Task: estimate the HISS result for the (001) surface of NbPt2Pd6 (C2/m) (17.7 Å film).
Answer: work function Φ 5.0 eV

Task: estimate the HSE result for the (11-20) surface plane of lanthanum zinc silicide (LaZnSi) (P-6m2, #187) (4.2 Å film).
Answer: work function Φ 3.3 eV

Task: estimate the r²SCAN result for the (110) surface plane of yttrium rhodium germanide (YRhGe) (Pnma, #62) (9.1 Å film).
Answer: work function Φ 3.6 eV

Q: What does HSE give for the (110) surface plane of Zr-Pd-In compound ZrPdIn2 (P4/mmm, #123) (9.1 Å film)?
A: The work function Φ is 4.1 eV.

Q: What does GGA-PBEsol give for the (100) surface plane of Pt-Au compound PtAu3 (I4/mmm, #139) (6.2 Å film)?
A: The work function Φ is 5.5 eV.

Q: What does HSE give for the (10-10) surface of Ti6ZnAs2 (P-62m) (17.8 Å film)?
A: The work function Φ is 3.7 eV.

Task: estimate the HSE result for the (11-20) surface of Ti3TaC2N2 (R-3m) (7.6 Å film).
Answer: work function Φ 3.5 eV

Task: estimate the GGA-PBEsol result for the (100) surface plane of Y-Au-Sn compound Y2Au2Sn (P42/mnm, #136) (11.7 Å film).
Answer: work function Φ 3.5 eV